{"compound": "(001)-oriented monoclinic SnBa₂Te₃ surface", "space_group": "C2/c", "system": "9.0 Å thick", "method": "HSE", "calculated band gap [eV]": 2.3}
{"compound": "orthorhombic Al₁₂NiRu", "space_group": "Amm2", "system": "neutral point defect Ru_Al (next to 10 Al and 1 Ru), 42-atom simulation cell, with respect to the elemental phases", "method": "PET-OMAD-S (machine-learned potential)", "defect formation energy [eV]": -1.5}
{"compound": "Nb2Sn4S6Se5Cl", "space_group": "P3m1", "system": "far pair", "method": "MS-B86bl", "remark": "doubtful: it includes the strain energy of another functional's geometry", "interaction energy of the pair (negative for attraction) [eV]": 0.420}
{"compound": "orthorhombic MnMo₅Nb₆", "space_group": "Immm", "system": "neutral point defect Mn_Mo (site 1 of 3), cell size N_atoms = 24", "method": "r²SCAN", "mean outward shift of the defect site's first shell of neighbours [Å]": -0.032, "largest shift of a host atom [Å]": 0.035}
{"compound": "Fe2MnGeN", "space_group": "I4/mcm", "method": "r²SCAN", "density of states within about 0.4 eV of the Fermi level [states/eV per atom]": 0.897, "spin polarisation near the Fermi level [%]": -40.77, "largest spin moment on one atom [μB]": 2.686}
{"compound": "tetragonal CuAu₂", "space_group": "I4/mmm", "system": "point defect Ag_Au, substitution level 1/18", "method": "r²SCAN", "substitution energy [eV]": 0.0}
{"compound": "(010)-oriented orthorhombic PdK₂F₃Br surface", "space_group": "Amm2", "system": "9.9 Å thick", "method": "HSE", "calculated band gap [eV]": 2.9}
{"compound": "delta-molybdenum mononitride", "space_group": "P6₃mc", "system": "point defect Pd_Mo (site 1 of 2), substitution level 1/16", "method": "optB88-vdW", "remark": "doubtful: it includes the strain energy of another functional's geometry", "substitution energy [eV]": 3.2}
{"compound": "monoclinic AlInN₂", "space_group": "Cm", "system": "point defect Sb_N (site 2 of 6), substitution level 1/16", "method": "DSH", "calculated widest gap near the Fermi level [eV]": 0.564, "calculated gap between filled and empty levels [eV]": 0.564, "experimental value": "Al0.5In0.5N (alloy, wurtzite, P63mc): optical gap = 2.56 eV (film, sputtered on sapphire, degenerate n-type 10^20-10^21 cm-3, Burstein-Moss shifted)"}
{"compound": "Pd3Au12In", "space_group": "P4/mmm", "system": "Ni substituting for Pd (site 1 of 2), 1 in 6", "method": "r²SCAN+rVV10", "remark": "doubtful: it includes the strain energy of another functional's geometry", "substitution energy [eV]": 0.9}
{"compound": "(101)-oriented tetragonal In₄AuRh surface", "space_group": "P4/mmm", "system": "11.1 Å thick", "method": "r²SCAN", "surface energy [J/m²]": 0.8}
{"compound": "ZnO", "space_group": "I4cm", "system": "(110) surface, 4.5 Å film", "method": "r²SCAN+rVV10", "calculated smallest direct gap [eV]": 1.668, "experimental value": "bulk ZnO (hexagonal, P63mc): band gap = 3.35 eV"}